Computed values

With DFT-r2SCAN, we obtain for Cs3In3P2 in R-3m a density of states within about 0.2 eV of the Fermi level of 1.129 states/eV per atom.
With DFT-PBEsol, we obtain for Ta<sub>2</sub>Zn in Fmmm, No. 69 (uniaxial strain ε = -1% along [010]) a density of states within about 0.2 eV of the Fermi level of 0.795 states/eV per atom, a mean Fermi velocity of 4.525 10⁵ m/s, an energy relative to the unstrained cell of 0.892 meV/atom and a uniaxial stress, positive in tension of -1.724 GPa.
With MS2, we obtain for Sc<sub>4</sub>Po<sub>3</sub>Te in Pm-3m, No. 221 a density of states within about 0.2 eV of the Fermi level of 0.778 states/eV per atom.
Calculations on NiPt<sub>6</sub>In in P4/mmm, No. 123 (under biaxial strain of +2% in the (100) plane, other dimensions fixed) with DFT-PBEsol yield a density of states within about 0.2 eV of the Fermi level of 1.344 states/eV per atom, an energy relative to the unstrained cell of 18.57 meV/atom and a mean in-plane stress, positive in tension of 9.346 GPa.